r²SCAN gives L21 Co$_2$MnGa a shear modulus of 102 GPa and an elastic modulus of 261 GPa.
r²SCAN gives a neutral N vacancy in YNbN2 (space group P63/mmc) (N-rich) an energy of formation of 4.26 eV.
r²SCAN gives Nb$_5$S$_8$ (0001) (space group P312, trigonal) a surface formation energy of 0.06 J/m^2.
r²SCAN predicts that Mg$_2$In$_5$ (space group C2/c, monoclinic) has a net magnetization of 0.00 μB/atom.